Simulation summary

1. F/Si(100)-(2×1) (1 ML, one F per dimer atom), O atom (in C2H4O2; bonded to C, and to Si of the surface) of reacted acetic acid (inserted into a surface Si-Si bond), coverage 0.85 × 10¹⁴ cm⁻²: PBEsol ΔSCF on r2SCAN+rVV10 geometries (remark: other products may be lower) binding energy E<sub>b</sub> of the oxygen 1s level with respect to the vacuum level of the surface without adsorbates (calibrated to one measured line) 538.04 eV
2. bare amorphous InGaZnO4, surface O atom (bonded to Ga, Zn and In, and to Mg of the adsorbate; 2.0 Å below the adsorbate-free surface's top heavy atom) beside reacted MgCp2 (split into C5H5Mg (on O and Zn) and C5H5 (on In)), coverage 0.86 per nm²: PBEsol ΔSCF on r2SCAN+rVV10 geometries (remark: its lab check passed, but had no case like this; one small patch, and a learned potential made the glass; other products may be lower) binding energy E<sub>b</sub> of the oxygen 1s level with respect to the vacuum level of the surface without adsorbates (calibrated to one measured line) 536.39 eV, O 1s core-level shift with respect to the substrate line 0.31 eV
3. amorphous SiO<sub>2</sub> surface with OH at an areal density of 4.1 nm⁻², surface O atom (bonded to Si, and to Al of the adsorbate; level with the adsorbate-free surface's top heavy atom; one of 2 alike) beside the adsorbed product of the step O-H* + O-AlEt2* → (O)2AlEt* + C2H6 (earlier: AlEt3 monomer binds at O-H and loses Et as C2H6), coverage 0.69 × 10¹⁴ cm⁻²: HSE06 ΔSCF on r2SCAN+rVV10 geometries (remark: its lab check passed, but had no case like this; one small patch, and a learned potential made the glass; the surface is metastable, as it has a lower form; the product may have lower forms) binding energy E<sub>b</sub> of the oxygen 1s level with respect to the vacuum level of the surface without adsorbates (calibrated to one measured line) 537.62 eV, O 1s core-level shift with respect to the substrate line -0.55 eV
4. hydroxylated α-Al<sub>2</sub>O<sub>3</sub>(0001) (15.3 bridging OH/nm²), surface O atom (bonded to 2 Al, and to Ti of the adsorbate; accepting an H bond from O; level with the adsorbate-free surface's top heavy atom) beside the adsorbed product of the step O-H* + O-TiCl3* → (O)2TiCl2* + HCl (earlier: TiCl4 binds at O-H and loses Cl as HCl), coverage 0.73 × 10¹⁴ cm⁻²: HSE06 ΔSCF on r2SCAN+rVV10 geometries (remark: its lab check passed, but had no case like this; the product may have lower forms) binding energy E<sub>b</sub> of the oxygen 1s level with respect to the vacuum level of the surface without adsorbates (calibrated to one measured line) 534.35 eV, O 1s core-level shift with respect to the substrate line 0.20 eV
5. (111) surface of TiN with a full oxygen overlayer where the next nitrogen layer would lie and hydrogen on every third oxygen atom, O atom (in ClMoO2; bonded to Mo; accepting an H bond from O; one of 2 alike) of the adsorbed product of the step O-H* + MoO2Cl2 → O-MoO2Cl* + HCl, coverage 1.08 × 10¹⁴ cm⁻²: PBEsol ΔSCF on r2SCAN+rVV10 geometries (remark: its lab check passed, but had no case like this; an idealized termination; the product may have lower forms) O 1s binding energy (referenced to the Fermi level, calibrated to one measured line) 530.56 eV
6. hydroxylated monoclinic ZrO<sub>2</sub>(-111) surface (4.5 bridging OH/nm²), O atom (bonded to H and C, and to Zr of the surface; donating an H bond to O) of intact adsorbed HCOOH, coverage 0.75 × 10¹⁴ cm⁻²: r2SCAN ΔSCF on r2SCAN+rVV10 geometries (remark: its lab check passed, but had no case like this; at best metastable, as a reacted form is lower; a bond of the surface opens) binding energy E<sub>b</sub> of the oxygen 1s level with respect to the vacuum level of the surface without adsorbates (calibrated to one measured line) 537.29 eV, O 1s core-level shift with respect to the substrate line 2.63 eV, initial-state contribution to the O 1s core-level shift relative to the substrate peak 1.17 eV, final-state contribution to the O 1s core-level shift relative to the substrate peak 1.46 eV
7. amorphous Al2O3 between TiN(001) electrodes with 5.2 more O per nm², O atom (bonded to 4 Al at 1.82 to 2.14 Å; 4.6 Å from the defect's centre; 4.0 Å into the amorphous Al2O3 from the electrode's outer plane) at an O vacancy (1.9 Å into the amorphous Al2O3 from the electrode's outer plane) in a stack: r2SCAN ΔSCF (remark: atoms' shifts narrowly missed their lab check; one small model of the interface; the stack has a lower, rebuilt form; the oxide's binding energies are probably too high) O 1s binding energy relative to the Fermi level, calibrated to one measured line 531.60 eV
8. AlN(0001), with NH2 on three in four of the top Al atoms and NH3 on the rest, O atom (bonded to C and Al; accepting 2 H bonds from N) of intact adsorbed AlMe2(OiPr), coverage 1.00 per nm²: PBEsol ΔSCF on r2SCAN+rVV10 geometries (remark: its lab check passed, but had no case like this; the slab has an unscreened polarization field; the slab's own field lowers the top's lines by roughly 0.55 eV against the substrate's) binding energy E<sub>b</sub> of the oxygen 1s level with respect to the vacuum level of the surface without adsorbates (calibrated to one measured line) 535.00 eV
9. hydroxylated (010) surface of β-Ga<sub>2</sub>O<sub>3</sub> with OH densities of 5.8 nm⁻² (terminal) and 5.8 nm⁻² (bridging), surface O atom (bonded to H and Ga, and to Hf of the adsorbate; 0.3 Å below the adsorbate-free surface's top heavy atom; one of 2 alike) beside the adsorbed product of the step O-H* + HfCl4 → O-HfCl3* + HCl, coverage 0.73 × 10¹⁴ cm⁻²: PBEsol ΔSCF on r2SCAN+rVV10 geometries (remark: its lab check passed, but had no case like this; the product may have lower forms) binding energy E<sub>b</sub> of the oxygen 1s level with respect to the vacuum level of the surface without adsorbates (calibrated to one measured line) 537.49 eV, O 1s core-level shift with respect to the substrate line 1.72 eV
10. hydroxylated monoclinic HfO2(-111), with 2.3 terminal OH and 2.3 bridging OH per nm², surface O atom (bonded to 3 Hf, and to O of the adsorbate; 1.3 Å below the adsorbate-free surface's top heavy atom) beside adsorbed atomic O, coverage 0.76 per nm²: r2SCAN ΔSCF on r2SCAN+rVV10 geometries (remark: its lab check passed, but had no case like this; less sure, as electrons probably drifted into a level that the hole pulls down) binding energy E<sub>b</sub> of the oxygen 1s level with respect to the vacuum level of the surface without adsorbates (calibrated to one measured line) 537.59 eV, O 1s core-level shift with respect to the substrate line 2.39 eV, final-state contribution to the O 1s core-level shift relative to the substrate peak 0.36 eV
11. hexagonal La<sub>2</sub>O<sub>3</sub>(0001) hydroxylated to 10.0 OH groups/nm², surface O atom (bonded to 2 H and 2 La; donating an H bond to O, donating an H bond to S; 0.1 Å above the adsorbate-free surface's top heavy atom) beside reacted EtSH (split into C2H5S (on La) and H (on O)), coverage 0.83 × 10¹⁴ cm⁻²: r2SCAN ΔSCF on r2SCAN+rVV10 geometries (remark: its lab check passed, but had no case like this; one of several forms of this termination; the surface is metastable, as it has a lower form; other products may be lower; a little less sure, as it converged slowly) binding energy E<sub>b</sub> of the oxygen 1s level with respect to the vacuum level of the surface without adsorbates (calibrated to one measured line) 535.98 eV
12. clean Ir(111), O atom (bonded to H and C) of intact adsorbed acetic acid, coverage 0.98 × 10¹⁴ cm⁻²: PBEsol ΔSCF on r2SCAN+rVV10 geometries O 1s binding energy (referenced to the Fermi level, calibrated to one measured line) 533.03 eV
13. bare RuAl(110), O atom (bonded to H and C, and to Ru of the surface) of intact adsorbed MeOH, coverage 1.00 per nm²: PBEsol ΔSCF on r2SCAN+rVV10 geometries (remark: its lab check passed, but had no case like this) O 1s binding energy (referenced to the Fermi level, calibrated to one measured line) 533.38 eV
14. 4H-SiC(0001) surface with each topmost Si atom capped by one H atom, O atom (in HO2; bonded to H and O) of reacted O3 (split into OH (with H from the slab, on Si) and HO2 (with H from the slab, on Si)), coverage 1.02 × 10¹⁴ cm⁻²: HSE06 ΔSCF on r2SCAN+rVV10 geometries (remark: other products may be lower; less sure, as electrons probably drifted into a level that the hole pulls down) binding energy E<sub>b</sub> of the oxygen 1s level with respect to the vacuum level of the surface without adsorbates (calibrated to one measured line) 538.81 eV
15. m-HfO<sub>2</sub>(010) between two W(110) contacts (5.6 extra O/nm²), O atom (bonded to 4 Hf at 2.06 to 2.57 Å; 4.3 Å into the monoclinic HfO2(010) from the electrode's outer plane) in a stack: LAK ΔSCF on r2SCAN geometries (remark: atoms' shifts narrowly missed their lab check; one small model of the interface; the oxide's binding energies are probably too high) O 1s binding energy relative to the Fermi level, calibrated to one measured line 531.03 eV
16. SiO2 on Si3N4 (model 2), mean line of the regular O atoms inside the amorphous SiO2 in a stack: HSE06 ΔSCF (remark: one small model of the interface) O 1s peak position (binding energy, amorphous Si<sub>3</sub>N<sub>4</sub> VBM at zero, calibrated to one experimental peak) 531.26 eV
17. Ru(0001), with a quarter layer of O in hcp hollows (2×2), O atom (bonded to C, and to Ru of the surface) of intact adsorbed CF3COOH, coverage 0.99 per nm²: PBEsol ΔSCF on r2SCAN+rVV10 geometries (remark: its lab check passed, but had no case like this) O 1s binding energy (referenced to the Fermi level, calibrated to one measured line) 532.33 eV
18. Al2SiO5 on GaN(0001), mean line of the regular O atoms inside the amorphous Al2SiO5 in a stack: HSE06 ΔSCF (remark: one small model of the interface) O 1s binding energy relative to the GaN VBM, calibrated to one measured peak 529.59 eV
19. non-crystalline Si<sub>3</sub>N<sub>4</sub> functionalized with NH<sub>2</sub> at 4.3 groups/nm² and NH at 4.3 groups/nm², O atom (bonded to C, and to Si of the surface) of intact adsorbed MeCHO, coverage 0.86 × 10¹⁴ cm⁻²: PBEsol ΔSCF on r2SCAN+rVV10 geometries (remark: its lab check passed, but had no case like this; one small patch, and a learned potential made the glass; the surface is metastable, as it has a lower form; at best metastable, as a reacted form is lower) binding energy E<sub>b</sub> of the oxygen 1s level with respect to the vacuum level of the surface without adsorbates (calibrated to one measured line) 535.14 eV
20. metal-insulator-metal structure with Ru(0001) electrodes and an amorphous HfO<sub>2</sub> dielectric, O atom (bonded to 4 Hf at 2.11 to 2.27 Å; 3.3 Å into the amorphous HfO2 from the electrode's outer plane) in a stack: LAK ΔSCF on r2SCAN geometries (remark: atoms' shifts narrowly missed their lab check; one small model of the interface; the stack has a lower, rebuilt form; the oxide's binding energies are probably too high) O 1s binding energy relative to the Fermi level, calibrated to one measured line 530.37 eV
21. clean W(110), O atom (in C5O5W; bonded to C; one of 3 alike) of reacted W(CO)6 (split into C5O5W (on W) and CO (on W)), coverage 0.88 × 10¹⁴ cm⁻²: RPBE ΔSCF on r2SCAN+rVV10 geometries (remark: its lab check passed, but had no case like this; other products may be lower; a charge-transfer final state, so the main line may lie higher) O 1s binding energy (referenced to the Fermi level, calibrated to one measured line) 532.50 eV
22. gaseous methanol (MeOH), O atom (bonded to H and C), isolated molecule: HSE06 ΔSCF on r2SCAN+rVV10 geometries O 1s XPS binding energy on the vacuum scale with single-line experimental calibration 539.10 eV, O 1s CLS relative to O coordinated to 2 H in an isolated H<sub>2</sub>O molecule -0.80 eV
23. fluorinated anatase TiO2(001), with 4.7 terminal F per nm²: HSE06 ΔSCF on r2SCAN+rVV10 geometries (remark: its lab check passed, but had no case like this; the real surface's full reconstruction is left out) O 1s core ionization energy at an interior site around 5 Å deep (from the vacuum level, calibrated to one experimental peak) 536.75 eV